{"formula": "MgCdTe2", "sg": "Pmn21", "xc": "r²SCAN+rVV10 with HSE06 band edges", "p type limit above valence band [eV]": -0.09, "n type limit below conduction band [eV]": 0.08}
{"formula": "AgIn5S8", "sg": "F-43m, cubic", "xc": "r²SCAN with HSE06 band edges", "p type limit above valence band [eV]": 0.84, "n type limit below conduction band [eV]": -0.70}
{"formula": "Sr2ScSbO6", "sg": "P21/c", "xc": "r²SCAN with HSE06 band edges", "p type limit above valence band [eV]": 0.89, "n type limit below conduction band [eV]": 1.68}
{"formula": "cation-ordered wurtzite N4WZn3", "xc": "r²SCAN with HSE06 band edges", "p type limit above valence band [eV]": 0.92, "n type limit below conduction band [eV]": 0.47}
{"formula": "2H-molybdenum diselenide", "xc": "r²SCAN+rVV10 with HSE06 band edges", "p type limit above valence band [eV]": -1.53, "n type limit below conduction band [eV]": -1.02}
{"formula": "aragonite (calcium carbonate)", "xc": "r²SCAN with HSE06 band edges", "remark": "only lower bounds", "p type limit above valence band [eV]": 0.54, "n type limit below conduction band [eV]": 1.27}
{"formula": "Cd7Te8Zn", "sg": "F-43m, cubic", "xc": "r²SCAN+rVV10 with HSE06 band edges", "p type limit above valence band [eV]": -0.24, "n type limit below conduction band [eV]": -0.16}
{"formula": "BaRh2Si9", "sg": "C2/c, monoclinic", "xc": "r²SCAN with HSE06 band edges", "p type limit above valence band [eV]": -0.46, "n type limit below conduction band [eV]": -0.70}
{"formula": "BaHfSi3O9", "sg": "P-6c2", "xc": "r²SCAN with HSE06 band edges", "p type limit above valence band [eV]": 1.22, "n type limit below conduction band [eV]": 0.63}
{"formula": "CuHg2InS4", "sg": "Pmn2_1, orthorhombic", "xc": "r²SCAN with HSE06 band edges", "p type limit above valence band [eV]": 0.46, "n type limit below conduction band [eV]": -0.23}
{"formula": "21R-silicon carbide", "xc": "r²SCAN with HSE06 band edges", "p type limit above valence band [eV]": -0.53, "n type limit below conduction band [eV]": -1.74}
{"formula": "DyNiBi", "sg": "F-43m", "xc": "r²SCAN with HSE06 band edges", "p type limit above valence band [eV]": -1.07, "n type limit below conduction band [eV]": -0.70}